In substituting on the Al site at the (211) twin interface in the θ phase CuAl₂, Al substitutional site, 3.3 Å off the boundary plane, 1 solute/0.74 nm² / r2SCAN meta-GGA (remark: not checked against measurements) / segregation energy from a substitutional site in bulk CuAl2 (negative if bound) -0.09 eV